Formula  Space group  System  Theory  Remark  Result
BaIrRhO6  P312  -  hybrid DFT (HSE06)  doubtful  computed smallest direct gap 0.617 eV
Ca4Sn2S3O5  Pm  +1% equibiaxial strain in (001)  WC  -  computed smallest direct gap 0.698 eV
ScOCl  Pmmn  -  MVS  -  computed smallest direct gap 4.984 eV
C3H3IO2  Cmce  -  vdW-DF-cx  -  computed smallest direct gap 2.708 eV
NaTaI6  C2/m  +2% equibiaxial strain in (010)  rev-vdW-DF2  -  computed smallest direct gap 0.869 eV
PbGeAs2O8  C2/m  in the BaGeAs2O8 lattice  hybrid DFT (HSE06)  -  computed smallest direct gap 4.946 eV
K2CdGeSe4  I-4  -  DFT (r2SCAN)  -  computed smallest direct gap 2.040 eV
AgAuCl4  C2/m  in the AgAuBr4 lattice  PBE0-1/3  -  computed smallest direct gap 3.708 eV; median energy of the optical transitions 10.03 eV